Computed values

HSE06 hybrid DFT predicts that Ag1 Au1 Pt2 Sc4 [R-3m] has a density of states within about 0.2 eV of the Fermi level of 0.488 states/eV per atom.

vdW-DF3-opt1 gives Cu1 Pd2 V1 [P4/mmm] a density of states within about 0.2 eV of the Fermi level of 0.890 states/eV per atom.

MS-PBEl predicts that a (010) slab of Al6 Fe5 Ni1 [Cmmm] (6.0 Å thin film) has a density of states within about 0.2 eV of the Fermi level of 0.611 states/eV per atom, a spin polarisation near the Fermi level of -33.52 % and a largest spin moment on one atom of 2.089 μB.

HSE06 hybrid DFT predicts that Ge1 La1 Ti1 [P4/nmm] has a density of states within about 0.2 eV of the Fermi level of 0.628 states/eV per atom, a spin polarisation near the Fermi level of -27.29 % and a largest spin moment on one atom of 0.880 μB.

r²SCAN+SOC predicts that a (101) slab of ordered NbW0.8Mo0.2 [P4/mmm] (12.6 Å thin film) has a density of states within about 0.2 eV of the Fermi level of 0.731 states/eV per atom.

HSE06 hybrid DFT gives the (101) surface of Ba5Mg4In4 [C2/m] (9.4 Å film) (remark: doubtful: the cells may differ in a second way, such as a distortion that only some of them made, so their differences needn't come from the stated change) a density of states within about 0.2 eV of the Fermi level of 0.506 states/eV per atom.

BEEF-vdW predicts that a (10-11) slab of Ta1 Zn3 [P63/mmc] (9.4 Å thin film) has a density of states within about 0.2 eV of the Fermi level of 0.637 states/eV per atom.

HISS gives Al2 Hf1 Ta2 [P4/mbm] a density of states within about 0.2 eV of the Fermi level of 0.353 states/eV per atom.

r²SCAN+D3(BJ) gives a (11-20) slab of Al1 Ba1 Pd1 Sr1 [R3m] (11.0 Å thin film) a density of states within about 0.2 eV of the Fermi level of 0.923 states/eV per atom.

DFT (PBEsol) predicts that a (010) slab of B2 Ir3 [Fdd2] (9.0 Å thin film) has a density of states within about 0.2 eV of the Fermi level of 0.681 states/eV per atom.

DFT (PBEsol) predicts that a (11-20) slab of Mg1 Si2 Sr1 Zn2 [P-3m1] (6.3 Å thin film) has a density of states within about 0.2 eV of the Fermi level of 0.553 states/eV per atom.

HSE06 hybrid DFT predicts that a (010) slab of Nb1 Ta3 V1 [C2/m] (9.1 Å thin film) has a density of states within about 0.2 eV of the Fermi level of 1.016 states/eV per atom.